| formula | case | theory | remark | longitudinal surface stress along the 5.11 Å edge of the surface cell (negative if compressive) [N/m] | surface stress f_⊥ (perpendicular to the 5.11 Å cell edge, positive for tension) [N/m] | magnitude of the surface stress f_xy (x along the 5.11 Å cell edge) [N/m] |
|---|---|---|---|---|---|---|
| a free-standing (011) film of 8 cation layers cut from monoclinic (P21/c) Hf0.5Zr0.5O2 | Hf and Zr in alternate planes, with 1 HF taken up on each face per 38 Å² cell | r2SCAN+rVV10 | not checked against measurements | -1.79 | 1.69 | 0.11 |